- LuF3 [Pm-3m], O substituting for F, 1 in 24: DFT (r2SCAN) substitutional energy 4.51 eV
- Au4InGa2 [R-3m]: r²SCAN+SOC (remark: doubtful: it includes the strain energy of another functional's geometry) formation enthalpy -0.15 eV per atom